[r2SCAN] TaC (space group Fm-3m), freestanding [110]-oriented nanowire, 0.79 nm in diameter,, 14 atoms per repeat, as Ta7C7: bond deficit of the ideal cut normalised to the bulk bond count (r_cut = 2.68 Å) = 26 %, share of atoms with fewer nearest neighbours than in the bulk (ideal cut) = 79 %
[HSE06 ΔSCF on r²SCAN+rVV10 geometries] hydroxylated monoclinic ZrO2(-111), with 4.5 bridging OH per nm², surface Zr atom (bonded to 6 O, and to O of the adsorbate; 1.6 Å below the adsorbate-free surface's top heavy atom; one of 2 alike) beside intact adsorbed Si(nPr)(OMe)3, coverage 0.75 per nm² (remark: its lab check passed, but had no case like this; a bond of the surface opens; less sure for a transition metal in a compound): ΔBE(Zr 3d5/2) vs. the substrate peak = 0.07 eV
[r2SCAN] GaAs, magnesium-hydrogen pair (Mg_Ga–H_i), charge 0, Cs symmetry, atom: the defect's Mg, with 1 H and 3 As as neighbours (remark: the cell may be too small): ωE (stiffest axis, all other atoms clamped) = 343 cm⁻¹, second-highest vibrational wavenumber from the single-atom partial Hessian (all other atoms frozen) = 327 cm⁻¹, Einstein-oscillator wavenumber ν̃_E for one atom vibrating along its axis of smallest force constant in an otherwise rigid lattice = 193 cm⁻¹
[HSE06] interstitial O near the interface of amorphous Al2O3 on bixbyite In2O3(001), 2.7 Å into the amorphous Al2O3 from interface 2, bonded to 1 Al + 1 In + 1 O at charge +2, bonded to 3 Al at charge -2 (remark: one site in one model; one charge is only metastable; the defect moves or rebonds away from this site; not converged with the cell's size; its depth differs with its charge; this method missed its lab check): ε(0/-2) − E_VBM of bixbyite In2O3 = 2.75 eV, transition level below conduction band of bixbyite In2O3 (0/-2) = -0.15 eV, E(0/-2) − EV, with EV of amorphous Al2O3 = 2.40 eV, Ec − E(0/-2), amorphous Al2O3 = 3.04 eV, ε(-1/-2) − E_VBM of bixbyite In2O3 = 2.64 eV, transition level below conduction band of bixbyite In2O3 (-1/-2) = -0.04 eV
[r²SCAN+rVV10] Nb(110) + 13.0 S/nm² (adsorbed on the bare surface), 0.92 nm² cell (remark: a rebuilt layer, which a real surface needn't reach): mean net atomic charge (Bader) before modification, surface Nb that gains 1 added S neighbours = -0.01 e, mean Bader charge of surface Nb bonded to 1 added S, after modification = 0.19 e, initial mean bond distance to back-bonded Nb neighbours, intact bonds, for surface Nb that takes up 1 added S = 2.847 angstrom, post-modification average Nb–Nb back-bond distance (unbroken bonds) at surface Nb sites with 1 added S = 2.934 angstrom
[LAK on r²SCAN geometries] amorphous mixed oxide of indium, gallium and zinc in the atomic proportions 1:4:1, O atom (bonded to 1 In and 2 Ga; 2.91 Å from the defect) at interstitial H (charge +1; as a hydroxyl; nearest metals Ga at 2.3 Å, Ga at 2.4 Å, Ga at 2.7 Å, Ga at 3.0 Å and Ga at 3.0 Å) (remark: such values missed their lab check; a learned potential made the glass): ¹⁷O quadrupolar coupling constant C_Q = 5.05 MHz
[HSE06 ΔSCF on r²SCAN geometries] amorphous In-Ga-Zn oxide (In:Ga:Zn = 3:1:1), O atom (neighbours Zn at 1.90 Å (which has 4 O), In at 2.09 Å (3 O), In at 2.19 Å (6 O); 3.41 Å from the defect) at an O vacancy with one H 3.6 Å away (charge -1; as H on metal; the missing O was bonded to 3 In; the metals nearest to the vacant site are Ga at 1.7 Å, In at 1.7 Å, In at 2.3 Å, In at 3.1 Å and In at 3.1 Å) (remark: not checked against measurements; a learned potential made the glass; it may ionize in a larger cell; metals trap two of the electrons, and in HSE06 such forms are almost never as stable as charge +1; without the cell's charged background, about 0.2 eV higher per unit of positive charge): XPS chemical shift ΔEb of the O 1s level relative to its mean in the defect-free film = -0.82 eV
[CCSD(T)//ωB97X-D3(BJ)] the gas-phase ligand exchange BH(CH3)2 + AlH3 → BH2CH3 + AlH2(CH3) (remark: not checked against measurements): enthalpy change from reactants to products at 298 K = 9.9 kJ/mol
[HSE06 on r²SCAN geometries] amorphous gallium-zinc oxide (1:1 Ga:Zn), Zn atom (bonded to 4 O; 3.70 Å from the defect) at interstitial H (charge +1; as a hydroxyl; nearest metals Zn at 2.3 Å, Zn at 2.3 Å, Ga at 2.4 Å, Zn at 2.5 Å and Ga at 3.0 Å) (remark: such values missed their lab check; a learned potential made the glass): zinc-67 quadrupolar coupling C_Q = 22.9 MHz
[harmonic transition-state theory on RPBE//rev-vdW-DF2] the reaction SiH3CH3* → SiH2CH3* + H* on Si-terminated C54-TiSi2(111) precovered with 10.3 Cl per nm², 1.36 nm² cell (remark: the layer has a lower arrangement that the search missed; the barrier may be too high, as the path starts above the reactants' lowest state; the surface itself rearranges; counts from the reactant's rearranged layer; the top may be too high, as its layer is in a higher form than the reactant's; may include a further rebuilding of the surface): log10 of the reactive sticking coefficient at 300 °C, neglecting site blocking by the layer = -24.9
[r2SCAN] Si, aluminum-tellurium pair (Al_Si–Te_Si), in its lowest form at each charge: relaxation volume in charge state +1 with the Fermi level at the valence band maximum = 17.8 Å^3, relaxation volume in charge state +1 with the Fermi level at the conduction band minimum = 15.0 Å^3, ∂E^f/∂ε_biax, (001) plane, tensile ε > 0, q = +1, EF = VBM = -136 meV/%, strain derivative of the defect formation energy for uniaxial stress along [110] (tensile strain positive), charge state +1, EF at the VBM, minimum over defect orientations = -70 meV/%, strain coefficient of the formation energy (tension positive) for uniaxial loading along [110] with free lateral relaxation, most positive over orientations, charge +1, Fermi level at EV = -58 meV/%
[DD-RSH-CAM] ordered Ga0.5Al0.5Sb (space group P-4m2), molybdenum at an interstitial site (Mo_i), an ordered alloy (remark: a lower state may be missing; this method missed its lab check on levels): zero-phonon transition energy for electron capture by the q = +1 defect = 0.62 eV, relaxation energy for electron capture in charge state +1 = 0.13 eV, avg. phonon energy (e⁻ capture at q = +1) = 22 meV, Huang–Rhys factor (lower bound) for electron capture in the +1 charge state = 5.7, classical electron capture barrier ΔEb (initial charge +1) = 0.48 eV, vertical emission energy for radiative electron capture by the +1 state = 0.49 eV
[r2SCAN] 3C-SiC (space group F-43m), aluminum-aluminum pair (Al_Si–Al_Si), in its lowest form at each charge (remark: the pair may not be bound; not checked against measurements): (-/2-) CTL above the VBM = 0.65 eV, pressure coefficient of ε(-1/-2) − EV = 3 meV/GPa, pressure coefficient of the energy separation from the (-1/-2) level up to the CBM = -6 meV/GPa
[r²SCAN on r²SCAN+rVV10 geometries] (0001) face of wurtzite-structure ZnO after hydroxylation, carrying 5.6 OH bridges per nm², surface O atom (bonded to H and Zn, and to O of the adsorbate; donating an H bond to O; 0.5 Å above the adsorbate-free surface's top heavy atom) beside adsorbed atomic O, coverage 0.92 per nm² (remark: the slab has an unscreened polarization field; a bond of the surface opens): Bader atomic charge q(O) in the electronic ground state = -0.76 e
[LAK on r²SCAN geometries] amorphous In-Ga-Zn oxide (In:Ga:Zn = 4:1:1), In atom (bonded to 5 O; 3.14 Å from the defect) at an O vacancy with one H 2.5 Å away (charge -1; as H on metal; the missing O was bonded to 4 In; the metals nearest to the vacant site are In at 1.9 Å, In at 2.0 Å, In at 2.0 Å, In at 2.4 Å and In at 3.7 Å) (remark: such values missed their lab check, which had only other elements; a learned potential made the glass; the structure isn't a minimum in HSE06; it may ionize in a larger cell; metals trap two of the electrons, and in HSE06 such forms are almost never as stable as charge +1; includes a lasting rearrangement of the glass): ¹¹⁵In quadrupole coupling C_Q (eQV_zz/h) = 232 MHz
[PBEsol ΔSCF on r²SCAN+rVV10 geometries] surface-hydroxylated anatase TiO2(001) (4.7 OH_t/nm²), O atom (in C2H3O2; bonded to C, and to Ti of the surface) of the adsorbed product of the step OH* + AcOH → OAc* + H2O, coverage 0.78 per nm² (remark: the real surface's full reconstruction is left out; the product may have lower forms): O 1s BE (vs. E_vac of the adsorbate-free surface, one-point calibration to experiment) = 537.41 eV, ΔBE(O 1s) vs. the substrate peak = 1.73 eV
[HSE06] CaF2 (space group Fm-3m), palladium at an interstitial site (Pd_i) (remark: a lower state may be missing; a further charge may be stable; the carriers may be the host's own; a charge may not be stable; this method missed its lab check): most positive stable charge = 3 e
[HSE06] bixbyite Y2O3, aluminum-nitrogen pair (Al_Y–N_O), charge +2, spin 1/2, on the Y site with 6 O at a mean 2.28 Å, about C1 symmetry, nucleus: O with 4 Y at 2.24 to 2.34 Å, 3.07 Å from the atom with the most spin: smallest-magnitude principal value of the ¹⁷O hyperfine tensor = -0.84 MHz, ¹⁷O HFC principal value Aii (second largest in magnitude) = -0.97 MHz, ¹⁷O principal hyperfine coupling constant (largest in magnitude) = -6.09 MHz, core spin-polarisation contribution to A_iso(¹⁷O) = 1.21 MHz
[HSE06 on r²SCAN geometries] CdSe (space group F-43m), in shear on (111) along [1-10], other stresses relaxed (remark: the same calculation in r2SCAN missed its lab check): ideal shear strength τ_max (estimated at the strain where the r2SCAN stress peaks) = 2.59 GPa
[LAK on r²SCAN geometries] GaAlAs2 (space group P-4m2) in which Si replaces 3.12% of the As atoms (6.8×10²⁰ cm⁻³), ordered alloy, periodic array of neutral dopants, at the undoped r2SCAN lattice, no spin-orbit coupling (remark: not checked against measurements): root-mean-square matrix element for hole scattering by dopants, multiplied by the cell volume, at wavevector transfer 0.55 Å⁻¹ and 0.21 eV from the band edge = 10 eV Å³
[r²SCAN+rVV10 with HSE06 band edges] alpha-GeSe, substitutional strontium on the germanium site (Sr_Ge), in the growth that favours it most, with chemical potentials relative to the elements of -4.48 eV for Sr and 0 eV for Ge (remark: not checked against measurements): defect formation energy of the 0 charge state for EF at the valence band edge = 0.68 eV, midgap formation energy = 0.68 eV
[r²SCAN ΔSCF on r²SCAN+rVV10 geometries] clean monoclinic HfO2(-111) surface, Zr atom (in C6H18N3Zr; bonded to 3 N, and to 3 O of the surface) of the adsorbed product of the step Zr(NMe2)4 → Zr(NMe2)3* + NMe2*, coverage 0.76 per nm² (remark: its lab check passed, but had no case like this; its calibration, in a metal, may not carry over; the product may have lower forms; less sure for a transition metal in a compound): Zr 3d5/2 BE (vs. E_vac of the adsorbate-free surface, one-point calibration to experiment) = 186.31 eV
[RPBE//rev-vdW-DF2] Ru(cymene)(chd) adsorbed on Ru(0001) precovered with 7.5 O per nm², 1.59 nm² cell, chd: 1,3-cyclohexadiene, cymene: p-cymene (remark: the same calculation in rev-vdW-DF2 missed its lab check on clean surfaces; includes a transfer of charge that depends on the cell, and is probably overstated): surface binding energy of the adsorbate, Eb (negative if bound) = 0.06 eV
[RPBE + harmonic transition-state theory on rescaled rev-vdW-DF2 geometries and vibrations] phosphorus in-diffusion at the stepped Rh(211) surface, 1.4 P atoms/nm², from its most stable site on the surface to that 2.15 to 4.3 Å deep (remark: not checked against measurements; a lower route may have been missed): log₁₀[k(200 °C)/s⁻¹] = -26.0, log₁₀[k(300 °C)/s⁻¹] = -19.3, log₁₀[k(400 °C)/s⁻¹] = -14.6